{"formula": "trigonal ZrAs2O6F2", "sg": "P-3m1", "case": "on the lattice of ZrP2O6F2", "xc": "r2SCAN+D3(BJ)", "mean distance to the nearest neighbour [Å]": 1.688, "mean distance from the As site to its 4 nearest neighbours [Å]": 1.657}
{"formula": "tetragonal NiCuAl2", "sg": "P4/mmm", "xc": "hybrid DFT (HSE06)", "volume [Å³/atom]": 12.4}